Computed values

At the scalar-relativistic LDA level, a single gas-phase pair of neutral Na and Ni atoms (most stable electronic state found, E = 0 for the dissociated atoms) (remark: not checked against measurements) shows a pair potential V(r) at r = 1 Å of 44.58 eV, a pair potential V(r) at r = 1.1 Å of 26.27 eV, a pair potential V(r) at r = 1.2 Å of 15.45 eV, a pair potential V(r) at r = 1.3 Å of 9.065 eV, a pair potential V(r) at r = 1.4 Å of 5.253 eV and a pair potential V(r) at r = 1.5 Å of 2.931 eV.
According to scalar-relativistic Hartree-Fock, a single gas-phase pair of neutral Rh and Hg atoms (most stable electronic state found, E = 0 for the dissociated atoms) (remark: not checked against measurements) has a pair potential V(r) at r = 2.6 Å of 0.335 eV.
According to scalar-relativistic ωB97M-V, a single gas-phase pair of neutral Fe and Br atoms (most stable electronic state found, E = 0 for the dissociated atoms) (remark: not checked against measurements) has a pair potential V(r) at r = 2 Å of -2.492 eV.
According to scalar-relativistic PBE0, a single gas-phase pair of neutral Lu and Au atoms (most stable electronic state found, E = 0 for the dissociated atoms) (remark: not checked against measurements) has a pair potential V(r) at r = 1.6 Å of 17.31 eV, a pair potential V(r) at r = 1.8 Å of 5.291 eV, a pair potential V(r) at r = 2 Å of 0.007 eV and a pair potential V(r) at r = 2.2 Å of -2.293 eV.
According to scalar-relativistic CCSD(T), an isolated pair of neutral Sc and Sb atoms (lowest electronic state found, relative to the separate atoms) (remark: not checked against measurements) has a pair potential V(r) at r = 0.6 Å of 1042.6 eV, a pair potential V(r) at r = 0.7 Å of 611.0 eV, a pair potential V(r) at r = 0.8 Å of 382.1 eV, a pair potential V(r) at r = 0.9 Å of 251.3 eV, a pair potential V(r) at r = 1 Å of 170.0 eV and a pair potential V(r) at r = 1.1 Å of 115.9 eV.
At the scalar-relativistic CCSD(T) level, a single gas-phase pair of neutral Ca and Ba atoms (most stable electronic state found, E = 0 for the dissociated atoms) (remark: not checked against measurements) shows a pair potential V(r) at r = 1.6 Å of 26.31 eV, a pair potential V(r) at r = 1.8 Å of 14.48 eV, a pair potential V(r) at r = 2 Å of 8.206 eV and a pair potential V(r) at r = 2.2 Å of 4.949 eV.
At the scalar-relativistic PBE0 level, a single gas-phase pair of neutral F and La atoms (most stable electronic state found, E = 0 for the dissociated atoms) (remark: not checked against measurements) shows a pair potential V(r) at r = 1.2 Å of 20.48 eV, a pair potential V(r) at r = 1.3 Å of 10.07 eV, a pair potential V(r) at r = 1.4 Å of 3.547 eV, a pair potential V(r) at r = 1.5 Å of -0.651 eV and a pair potential V(r) at r = 1.6 Å of -3.360 eV.
At the scalar-relativistic r²SCAN level, a single gas-phase pair of neutral Cu and Bi atoms (most stable electronic state found, E = 0 for the dissociated atoms) (remark: not checked against measurements) shows a pair potential V(r) at r = 0.8 Å of 519.7 eV, a pair potential V(r) at r = 0.9 Å of 321.7 eV and a pair potential V(r) at r = 1 Å of 201.5 eV.
According to scalar-relativistic PBE0, a single gas-phase pair of neutral K and Mo atoms (most stable electronic state found, E = 0 for the dissociated atoms) (remark: not checked against measurements) has a pair potential V(r) at r = 1.2 Å of 54.84 eV, a pair potential V(r) at r = 1.3 Å of 37.19 eV, a pair potential V(r) at r = 1.4 Å of 25.46 eV, a pair potential V(r) at r = 1.5 Å of 17.31 eV, a pair potential V(r) at r = 1.6 Å of 11.85 eV and a pair potential V(r) at r = 1.8 Å of 5.924 eV.
At the scalar-relativistic ωB97M-V level, a single gas-phase pair of neutral He and Nb atoms (most stable electronic state found, E = 0 for the dissociated atoms) (remark: not checked against measurements) shows a pair potential V(r) at r = 0.7 Å of 74.09 eV, a pair potential V(r) at r = 0.8 Å of 46.84 eV, a pair potential V(r) at r = 0.9 Å of 30.40 eV, a pair potential V(r) at r = 1 Å of 19.84 eV, a pair potential V(r) at r = 1.1 Å of 12.83 eV and a pair potential V(r) at r = 1.2 Å of 8.203 eV.
At the scalar-relativistic PBE0 level, a homonuclear pair of neutral zirconium atoms in isolation (most stable electronic state found, E = 0 for the dissociated atoms) (remark: not checked against measurements) shows a pair potential V(r) at r = 0.3 Å of 9819.8 eV, a pair potential V(r) at r = 0.4 Å of 4665.8 eV, a pair potential V(r) at r = 0.45 Å of 3342.1 eV, a pair potential V(r) at r = 0.5 Å of 2383.9 eV, a pair potential V(r) at r = 0.6 Å of 1311.6 eV and a pair potential V(r) at r = 0.7 Å of 786.5 eV.
At the scalar-relativistic MP2 level, a single gas-phase pair of neutral Si and Se atoms (most stable electronic state found, E = 0 for the dissociated atoms) (remark: not checked against measurements) shows a pair potential V(r) at r = 0.2 Å of 9027.5 eV, a pair potential V(r) at r = 0.25 Å of 5637.7 eV, a pair potential V(r) at r = 0.3 Å of 3662.2 eV, a pair potential V(r) at r = 0.35 Å of 2480.1 eV, a pair potential V(r) at r = 0.4 Å of 1752.2 eV and a pair potential V(r) at r = 0.45 Å of 1285.8 eV.
At the scalar-relativistic PBE0 level, a single gas-phase pair of neutral Se and Pt atoms (most stable electronic state found, E = 0 for the dissociated atoms) (remark: not checked against measurements; lacks spin-orbit coupling, which matters here) shows a pair potential V(r) at r = 1.8 Å of -0.647 eV and a pair potential V(r) at r = 2 Å of -3.365 eV.
At the scalar-relativistic ωB97M-V level, a single gas-phase pair of neutral Cu and Cd atoms (most stable electronic state found, E = 0 for the dissociated atoms) (remark: not checked against measurements) shows a pair potential V(r) at r = 0.3 Å of 8713.3 eV, a pair potential V(r) at r = 0.35 Å of 5850.9 eV, a pair potential V(r) at r = 0.4 Å of 4072.2 eV, a pair potential V(r) at r = 0.45 Å of 2938.9 eV, a pair potential V(r) at r = 0.5 Å of 2114.1 eV and a pair potential V(r) at r = 0.6 Å of 1110.9 eV.
At the scalar-relativistic r²SCAN level, a single gas-phase pair of neutral Al and S atoms (most stable electronic state found, E = 0 for the dissociated atoms) (remark: not checked against measurements) shows a pair potential V(r) at r = 0.9 Å of 81.81 eV, a pair potential V(r) at r = 1 Å of 55.65 eV, a pair potential V(r) at r = 1.1 Å of 37.61 eV, a pair potential V(r) at r = 1.2 Å of 24.38 eV, a pair potential V(r) at r = 1.3 Å of 14.57 eV and a pair potential V(r) at r = 1.4 Å of 7.532 eV.
At the scalar-relativistic MP2 level, an isolated pair of neutral Cu atoms (lowest electronic state found, relative to the separate atoms) (remark: not checked against measurements; less sure, as one determinant describes the pair poorly) shows a pair potential V(r) at r = 1.2 Å of 33.81 eV and a pair potential V(r) at r = 1.3 Å of 19.71 eV.
According to scalar-relativistic PBE0, a single gas-phase pair of neutral Al and Tl atoms (most stable electronic state found, E = 0 for the dissociated atoms) (remark: not checked against measurements) has a pair potential V(r) at r = 0.6 Å of 869.3 eV, a pair potential V(r) at r = 0.7 Å of 522.3 eV, a pair potential V(r) at r = 0.8 Å of 329.2 eV and a pair potential V(r) at r = 0.9 Å of 209.7 eV.
According to scalar-relativistic CCSD(T), a single gas-phase pair of neutral He and Lu atoms (most stable electronic state found, E = 0 for the dissociated atoms) (remark: not checked against measurements; less sure, as one determinant describes the pair poorly) has a pair potential V(r) at r = 1.8 Å of 1.062 eV, a pair potential V(r) at r = 2 Å of 0.630 eV, a pair potential V(r) at r = 2.2 Å of 0.433 eV, a pair potential V(r) at r = 2.4 Å of 0.317 eV, a pair potential V(r) at r = 2.6 Å of 0.236 eV and a pair potential V(r) at r = 2.8 Å of 0.175 eV.
According to scalar-relativistic r²SCAN, a single gas-phase pair of neutral Ir and Pb atoms (most stable electronic state found, E = 0 for the dissociated atoms) (remark: not checked against measurements) has a pair potential V(r) at r = 0.45 Å of 8218.6 eV, a pair potential V(r) at r = 0.5 Å of 5708.2 eV, a pair potential V(r) at r = 0.6 Å of 2983.2 eV, a pair potential V(r) at r = 0.7 Å of 1677.1 eV, a pair potential V(r) at r = 0.8 Å of 984.1 eV and a pair potential V(r) at r = 0.9 Å of 597.9 eV.
According to scalar-relativistic LDA, an isolated pair of neutral Ca and Ge atoms (lowest electronic state found, relative to the separate atoms) (remark: not checked against measurements) has a pair potential V(r) at r = 0.5 Å of 1171.8 eV, a pair potential V(r) at r = 0.6 Å of 633.7 eV, a pair potential V(r) at r = 0.7 Å of 375.6 eV, a pair potential V(r) at r = 0.8 Å of 238.7 eV, a pair potential V(r) at r = 0.9 Å of 157.0 eV and a pair potential V(r) at r = 1 Å of 102.8 eV.
At the scalar-relativistic LDA level, a single gas-phase pair of neutral Fe and As atoms (most stable electronic state found, E = 0 for the dissociated atoms) (remark: not checked against measurements) shows a pair potential V(r) at r = 1.2 Å of 34.32 eV, a pair potential V(r) at r = 1.3 Å of 20.08 eV, a pair potential V(r) at r = 1.4 Å of 10.61 eV, a pair potential V(r) at r = 1.5 Å of 4.675 eV, a pair potential V(r) at r = 1.6 Å of 0.998 eV and a pair potential V(r) at r = 1.8 Å of -2.438 eV.
According to scalar-relativistic MP2, a single gas-phase pair of neutral P and Hf atoms (most stable electronic state found, E = 0 for the dissociated atoms) (remark: not checked against measurements) has a pair potential V(r) at r = 0.45 Å of 2112.1 eV, a pair potential V(r) at r = 0.5 Å of 1520.9 eV, a pair potential V(r) at r = 0.6 Å of 826.3 eV, a pair potential V(r) at r = 0.7 Å of 485.1 eV and a pair potential V(r) at r = 0.8 Å of 300.8 eV.
According to scalar-relativistic PBE0, an isolated pair of neutral Cl and Tc atoms (lowest electronic state found, relative to the separate atoms) (remark: not checked against measurements) has a pair potential V(r) at r = 2 Å of -3.184 eV.
At the scalar-relativistic Hartree-Fock level, a single gas-phase pair of neutral Ge and Pb atoms (most stable electronic state found, E = 0 for the dissociated atoms) (remark: not checked against measurements) shows a pair potential V(r) at r = 0.35 Å of 9071.0 eV, a pair potential V(r) at r = 0.4 Å of 6261.7 eV, a pair potential V(r) at r = 0.45 Å of 4433.4 eV, a pair potential V(r) at r = 0.5 Å of 3165.5 eV, a pair potential V(r) at r = 0.6 Å of 1679.0 eV and a pair potential V(r) at r = 0.7 Å of 963.1 eV.
At the scalar-relativistic r²SCAN level, a single gas-phase pair of neutral Sn and Te atoms (most stable electronic state found, E = 0 for the dissociated atoms) (remark: not checked against measurements) shows a pair potential V(r) at r = 0.35 Å of 9508.2 eV, a pair potential V(r) at r = 0.4 Å of 6644.4 eV, a pair potential V(r) at r = 0.45 Å of 4827.2 eV, a pair potential V(r) at r = 0.5 Å of 3582.0 eV, a pair potential V(r) at r = 0.6 Å of 2029.7 eV and a pair potential V(r) at r = 0.7 Å of 1188.7 eV.
According to scalar-relativistic MP2, a single gas-phase pair of neutral F and Ca atoms (most stable electronic state found, E = 0 for the dissociated atoms) (remark: not checked against measurements) has a pair potential V(r) at r = 0.9 Å of 50.16 eV, a pair potential V(r) at r = 1 Å of 31.03 eV, a pair potential V(r) at r = 1.1 Å of 19.01 eV, a pair potential V(r) at r = 1.2 Å of 10.70 eV, a pair potential V(r) at r = 1.3 Å of 4.755 eV and a pair potential V(r) at r = 1.4 Å of 0.605 eV.
According to scalar-relativistic CCSD(T), a single gas-phase pair of neutral Ar and Mn atoms (most stable electronic state found, E = 0 for the dissociated atoms) (remark: not checked against measurements) has a pair potential V(r) at r = 1.2 Å of 34.83 eV, a pair potential V(r) at r = 1.3 Å of 24.36 eV, a pair potential V(r) at r = 1.4 Å of 17.24 eV, a pair potential V(r) at r = 1.5 Å of 12.11 eV, a pair potential V(r) at r = 1.6 Å of 8.510 eV and a pair potential V(r) at r = 1.8 Å of 4.356 eV.
At the scalar-relativistic LDA level, a single gas-phase pair of neutral Hg and Tl atoms (most stable electronic state found, E = 0 for the dissociated atoms) (remark: not checked against measurements; lacks spin-orbit coupling, which matters here) shows a pair potential V(r) at r = 2 Å of 4.869 eV, a pair potential V(r) at r = 2.2 Å of 1.483 eV, a pair potential V(r) at r = 2.4 Å of 0.097 eV, a pair potential V(r) at r = 2.6 Å of -0.417 eV and a pair potential V(r) at r = 2.8 Å of -0.555 eV.
According to scalar-relativistic r²SCAN, a single gas-phase pair of neutral He and Re atoms (most stable electronic state found, E = 0 for the dissociated atoms) (remark: not checked against measurements) has a pair potential V(r) at r = 0.35 Å of 681.6 eV, a pair potential V(r) at r = 0.4 Å of 482.2 eV, a pair potential V(r) at r = 0.45 Å of 347.8 eV and a pair potential V(r) at r = 0.5 Å of 254.9 eV.
At the scalar-relativistic CCSD(T) level, a single gas-phase pair of neutral Sn and Lu atoms (most stable electronic state found, E = 0 for the dissociated atoms) (remark: not checked against measurements) shows a pair potential V(r) at r = 1.1 Å of 174.5 eV, a pair potential V(r) at r = 1.2 Å of 115.9 eV, a pair potential V(r) at r = 1.3 Å of 77.27 eV, a pair potential V(r) at r = 1.4 Å of 51.53 eV, a pair potential V(r) at r = 1.5 Å of 34.35 eV and a pair potential V(r) at r = 1.6 Å of 22.84 eV.
According to scalar-relativistic CCSD(T), an isolated pair of neutral P and Cu atoms (lowest electronic state found, relative to the separate atoms) (remark: not checked against measurements) has a pair potential V(r) at r = 0.2 Å of 8292.5 eV, a pair potential V(r) at r = 0.25 Å of 5198.5 eV, a pair potential V(r) at r = 0.3 Å of 3398.0 eV, a pair potential V(r) at r = 0.35 Å of 2290.6 eV, a pair potential V(r) at r = 0.4 Å of 1586.4 eV and a pair potential V(r) at r = 0.45 Å of 1135.3 eV.
According to scalar-relativistic PBE0, a single gas-phase pair of neutral V and Tc atoms (most stable electronic state found, E = 0 for the dissociated atoms) (remark: not checked against measurements) has a pair potential V(r) at r = 0.25 Å of 10151.4 eV, a pair potential V(r) at r = 0.3 Å of 6729.7 eV, a pair potential V(r) at r = 0.35 Å of 4490.3 eV, a pair potential V(r) at r = 0.4 Å of 3125.0 eV, a pair potential V(r) at r = 0.45 Å of 2244.9 eV and a pair potential V(r) at r = 0.5 Å of 1646.8 eV.